DFT-PBEsol predicts that CsCl-type IrAl has an electron-phonon coupling parameter of 0.102 and an electron mean free path at 300 K of 111.3 nm.

Experiment gives Ag (Fm-3m) an electron–phonon coupling constant of 0.1 (empirical, from tunnelling, Tc and specific heat). DFT-r2SCAN gives fcc silver an electron-phonon coupling parameter of 0.140 and an electron mean free path at 300 K of 49.36 nm.

DFT-PBEsol gives orthorhombic strontium monosilicide (space group Cmcm) an electron-phonon coupling parameter of 0.215 and an electron mean free path at 300 K of 9.314 nm.

DFT-PBEsol predicts that Rb (space group Im-3m) (at 3 GPa) has an electron-phonon coupling parameter of 0.082 and an electron mean free path at 300 K of 42.10 nm.

DFT-r2SCAN predicts that cubic TiRu (space group Pm-3m) (lattice fixed to that of HfRu) has an electron-phonon coupling parameter of 0.150 and an electron mean free path at 300 K of 25.60 nm.

DFT-PBEsol predicts that cubic ZnIn2 (space group Fm-3m) (lattice fixed to that of AuIn2) has an electron-phonon coupling parameter of 0.572 and an electron mean free path at 300 K of 10.79 nm.

DFT-r2SCAN gives B2 CoAl (space group Pm-3m) an electron-phonon coupling parameter of 0.056 and an electron mean free path at 300 K of 85.50 nm.

Experimentally, K (Im-3m) has an electron–phonon coupling constant of 0.13 (recommended thermodynamic lambda). DFT-PBEsol predicts that face-centered cubic potassium has an electron-phonon coupling parameter of 0.112 and an electron mean free path at 300 K of 42.72 nm.

In the lab, TaC (Fm-3m) at ambient pressure shows an electron–phonon coupling constant of 0.62. DFT-r2SCAN predicts that rock-salt tantalum carbide (space group Fm-3m) (10 GPa) has an electron-phonon coupling parameter of 0.869 and an electron mean free path at 300 K of 4.300 nm.

DFT-r2SCAN predicts that beta-brass (CuZn) (space group Pm-3m) has an electron-phonon coupling parameter of 0.303 and an electron mean free path at 300 K of 18.30 nm.

DFT-PBEsol predicts that cubic LuLi (space group Pm-3m) (lattice fixed to that of LuAu) has an electron-phonon coupling parameter of 0.387 and an electron mean free path at 300 K of 3.902 nm.

DFT-PBEsol gives cubic Ni3InN (space group Pm-3m) an electron-phonon coupling parameter of 0.323 and an electron mean free path at 300 K of 8.660 nm.

DFT-r2SCAN gives AuIn2 (space group Fm-3m) (+2% uniaxial strain along [110]) an electron-phonon coupling parameter of 0.419 and an electron mean free path at 300 K of 14.78 nm.

DFT-PBEsol predicts that antiperovskite La3InN has an electron-phonon coupling parameter of 0.367 and an electron mean free path at 300 K of 6.166 nm.

DFT-PBEsol gives Zr3Al (space group Pm-3m) (remark: doubtful) an electron-phonon coupling parameter of 0.401.

DFT-r2SCAN gives rock-salt LuS (space group Fm-3m) an electron-phonon coupling parameter of 0.894 and an electron mean free path at 300 K of 3.538 nm.